DFT results

We ran HSE12 on cation-ordered rock-salt trilithium niobate and found that its computed maximum gap around the Fermi energy is 6.127 eV and its computed E_LUMO − E_HOMO is 6.127 eV. We ran r2SCAN on Ir₈PdTi₂₃ (I4̄m2, #119) and found that its D(E) averaged from about 0.4 eV below to about 0.4 eV above EF is 1.151 states/eV per atom. When a Rh₅Y₄Ca(101) slab (P4/mmm, #123) (10.0 Å thick film) is calculated with LDA (VWN), the D(E) averaged from about 0.2 eV below to about 0.2 eV above EF is 0.570 states/eV per atom. When a thin film exposing the (001) face of Ga₂Y₄N (thickness t ≈ 15 Å (ordered-cell indices), Sc substitution at the outermost Y sites) is calculated with PBEsol, the vacuum work function is 3.03 eV. When a Sn₂NiPd(101̄0) slab (P3̄m1, #164) (3.5 Å thick film) is calculated with AM05 (remark: doubtful: it includes the strain energy of another functional's geometry), the surface formation energy is 1.20 J/m^2. We ran r2SCAN on a Mg_Ir⁰ center in Ir₄Mg₈Sr (I4/mmm, #139) (supercell size: 52 atoms, reference: pure elements) (remark: doubtful) and found that its defect formation enthalpy ΔHf is 0.71 eV. We ran PBEsol on IrRuSrO₆ (P312, #149) and found that its D(E) averaged from about 0.4 eV below to about 0.4 eV above EF is 0.581 states/eV per atom, its electron spin polarization in an energy window around EF is 13.02 % and its maximum site-projected spin moment is 0.668 Bohr magnetons. When an Al_Zn center (site 2 of 2) in ordered Cd₀.₅Zn₀.₅O (P2, #3) (substituted fraction x = 1/6) is calculated with HSE06, the computed maximum gap around the Fermi energy is 1.296 eV and the computed E_LUMO − E_HOMO is 0.000 eV. When a neutral Ca vacancy in CaCrP2O7 (P-1) (44-atom cell) is calculated with HSEsol (remark: not the ground state), the computed maximum gap around the Fermi energy is 1.628 eV, the computed E_LUMO − E_HOMO is 1.628 eV, the net spin magnetisation per cell is 14 Bohr magnetons and the maximum site-projected spin moment is 3.306 Bohr magnetons. We ran DD-r2SCANH on a Cd_Tl center in TlCsCl₂ (R3m, #160) (doped with 25% cadmium) (remark: doubtful) and found that its computed maximum gap around the Fermi energy is 3.025 eV. We ran LDA on an isolated sheet of MnMg₂Cl₆ and found that its VBM depth below vacuum is 6.51 eV. We ran r2SCAN on Mg substituting for Li in LiCaSi2 (Pnma) (12.5% Mg) and found that its cell length a is 7.993 angstrom, its b lattice parameter is 3.801 angstrom, its unit-cell edge length c is 10.66 angstrom, its avg. dopant–NN distance (7 neighbors) is 2.816 angstrom and its change in average atomic volume is 0.642 %. When an isolated sheet of MoWSSe₃ (P2/m, #10) (2-layer slab) is calculated with r2SCAN+D3(BJ) (remark: doubtful), the CBM effective mass is 0.50 m_e. We ran vdW-DF on a thin film exposing the (001) face of WNb₂ (~10 Å thick, outermost Nb replaced by Si) and found that its vacuum work function is 4.60 eV. We ran GAM on a Vac_Se⁰ center (7-fold site) in CoNa₆Se₄ (P6₃mc, #186) (periodic cell with 44 atoms) and found that its maximum site-projected spin moment is 2.193 Bohr magnetons. When Mn3FeSn2F12 (C2) is calculated with MACE-MPA-0 (machine-learned potential), the mean atomic volume is 16.0 Å³ per atom.